Sc2Mo2BC2 (P1) | DFT-LDA (remark: doubtful: it includes the strain energy of another functional's geometry) | energy of mixing from Sc2Mo2C3 and Sc2Mo2B3 in the C2/m structure 21.01 meV/atom
Sc4Mo4B5C (P1) | r2SCAN+D3(BJ) (remark: doubtful: it includes the strain energy of another functional's geometry) | energy of mixing from Sc2Mo2C3 and Sc2Mo2B3 in the C2/m structure 11.22 meV/atom